Computed values

hydroxylated monoclinic HfO2(-111), with 2.3 terminal OH and 2.3 bridging OH per nm², reaction OH* + BuSH → SBu* + H2O (BuSH = butanethiol), 1.31 nm² cell / optB88-vdW//r2SCAN+rVV10 (remark: r2SCAN+rVV10 missed its lab check on barriers; a lower path may exist) / activation energy from the adsorbed state: 0.37 eV / energy of the transition state with respect to the separated reactants: -0.88 eV
(NH2 + H)/Si(100)-(2×1) (1 NH2 and 1 H per dimer, all NH2 on the same side of the row), reaction N-H* + HfCp(NMe2)3 → N-Hf(C5H5)(NMe2)2* + HNMe2 (HfCp(NMe2)3 = (cyclopentadienyl)tris(dimethylamido)hafnium), 1.18 nm² periodic slab model / ωB97M-V//r2SCAN+rVV10 (remark: r2SCAN+rVV10 missed its lab check on barriers) / activation energy from the adsorbed state: 0.60 eV / energy of the transition state with respect to the separated reactants: -0.27 eV
TiN(111), with a full layer of O in the places of the next N, and H on one O in three, carrying the product of O-H* + CoCp2 → O-Co(C5H5)* + CpH, reaction Co(C5H5)* + H2 → CoH(C5H5)* + H* (with that H on an atom that held the fragment), 0.93 nm² periodic slab model / RPBE//r2SCAN+rVV10 (remark: not checked against measurements; the precursor's own reaction is doubtful; the reference surface isn't in its lowest form) / activation energy from the adsorbed state: 0.54 eV / energy of the transition state with respect to the separated reactants: 0.52 eV / reaction energy to the adsorbed products, relative to the separated reactants: 0.36 eV
amorphous MoO3 with an OH density of 4.1 nm⁻², as a model of native Mo oxide, reaction C4H10O3P* + H2O → BuPO3H2 + OH* at a full inhibitor layer of butylphosphonic acid (bound by BuPO3H2 + OH* → PC4H10O3* + H2O; 3.4 per nm²), 1.46 nm² periodic slab model / rev-vdW-DF2//r2SCAN+rVV10 (remark: r2SCAN+rVV10 missed its lab check on layers' densities and losses; from a constrained structure, not a true saddle; one patch of a glass that a learned potential made) / activation energy from the adsorbed state: 1.26 eV / energy of the transition state with respect to the separated reactants: 0.84 eV
SiO2(101) (α-cristobalite, 4.9 Si-H/nm²), reaction Ru(PhEt)(Et-chd) → Ru(PhEt)* + Et-chd (with further changes of bonds; Ru(PhEt)(Et-chd) = (1-ethyl-1,4-cyclohexadiene)(ethylbenzene)ruthenium), 1.63 nm² periodic slab model / ωB97M-V//r2SCAN+rVV10 (remark: r2SCAN+rVV10 missed its lab check on barriers; a lower path may exist; from a constrained structure, not a true saddle) / activation energy from the adsorbed state: 1.43 eV / energy of the transition state with respect to the separated reactants: 0.68 eV
wurtzite CoO(0001) with 5.7 bridging OH per nm² (a model of cobalt's native oxide), carrying the product of Mo(CO)6 → Mo(CO)5* + CO, reaction Mo(CO)5* + H2 → Mo(CO)4(H2)* + CO, 1.40 nm² periodic slab model / HSE06-D3(BJ)//r2SCAN+rVV10 (remark: not checked against measurements; a lower path may exist; the ligand could probably leave far faster unaided) / activation energy from the adsorbed state: 1.20 eV / energy of the transition state with respect to the separated reactants: 1.05 eV
hydroxylated monoclinic ZrO2(-111), with 4.5 bridging OH per nm², carrying the product of O-H* + Ru(PhEt)(Et-chd) → O-Ru(PhEt)(Et-chd·H)*, reaction Ru(PhEt)(Et-chd·H)* + H2 → RuH(PhEt)* + Et-chd·H2, 1.33 nm² periodic slab model / r2SCAN+rVV10 (remark: not checked against measurements; a lower path may exist; its electronic state is in doubt; the saddle may be that of another motion) / activation energy from the adsorbed state: 1.49 eV / energy of the transition state with respect to the separated reactants: 1.24 eV
pristine Cu(111), reaction Rh(acac)3 → Rh(acac)2* + acac* (Rh(acac)3 = tris(acetylacetonato)rhodium), 1.48 nm² periodic slab model / RPBE//r2SCAN+rVV10 (remark: r2SCAN+rVV10 missed its lab check on barriers; a lower, reacted state exists) / activation energy from the adsorbed state: 1.83 eV
β-Si3N4(0001) with 6.0 OH and 6.0 NH per nm², carrying the product of O-H* + Mo(NMe2)4 → O-Mo(NMe2)3* + HNMe2, reaction Mo(NMe2)3* + H2 → MoH(NMe2)2* + HNMe2, 1.50 nm² periodic slab model / ωB97M-V//r2SCAN+rVV10 (remark: not checked against measurements; a bond of the adsorbed molecule is much longer than in the gas; the precursor's own reaction is doubtful; the slab has a lower form) / activation energy from the adsorbed state: 0.86 eV
pristine Ru(0001), reaction C8H18O3P* → C8H17* + HO3P* at a full inhibitor layer of octylphosphonic acid (bound by OctPO3H2 → PC8H18O3* + ½ H2; 5.7 per nm²), 1.57 nm² periodic slab model / RPBE//r2SCAN+rVV10 (remark: r2SCAN+rVV10 missed its lab check on layers' densities and losses) / activation barrier: 3.00 eV
(110) face of tungsten with a half monolayer of atomic oxygen adsorbed in threefold hollow positions (2×1 periodicity), reaction RuO4 → RuO3* + O*, 1.13 nm² periodic slab model / r2SCAN+rVV10 (remark: this method missed its lab check on barriers; a bond of the adsorbed molecule is much longer than in the gas; a higher saddle may lie on the way; a lower path may exist; includes a rearrangement of the surface; other bonds change too) / activation energy from the adsorbed state: 0.25 eV
amorphous Al2O3 bearing 7.2 fluorine atoms per square nanometer, reaction Ru(EtCp)2 → Ru(EtCp)* + EtCp* (Ru(EtCp)2 = bis(ethylcyclopentadienyl)ruthenium), 1.11 nm² periodic slab model / ωB97M-V//r2SCAN+rVV10 (remark: r2SCAN+rVV10 missed its lab check on barriers; an unconfirmed saddle; crowded by its periodic images; one patch of a glass that a learned potential made; the saddle may be that of another motion; the slab has a lower form) / activation energy from the adsorbed state: 3.49 eV / energy of the transition state with respect to the separated reactants: 2.18 eV
native-oxide model for ruthenium consisting of a disordered RuO2 layer on Ru(0001) with 3.8 OH per square nanometre, reaction O-H* + hexyne → O-(hexyne·H)* (hexyne = 3-hexyne), 1.57 nm² periodic slab model / RPBE//r2SCAN+rVV10 (remark: r2SCAN+rVV10 missed its lab check on barriers; a structure isn't fully relaxed; its electronic state is in doubt; one patch of a glass that a learned potential made; other bonds change too; the path was followed in a higher electronic state) / activation energy from the adsorbed state: 1.23 eV / energy of the transition state with respect to the separated reactants: 1.91 eV / greatest barrier out of a local minimum on the reaction path: 2.11 eV